First-principles data

| formula | symmetry | system | method | E_surf [J m⁻²] |
|---|---|---|---|---|
| Ba6Mg5Ag (010) | Cmmm | 9.0 Å film | PBEsol | 0.51 |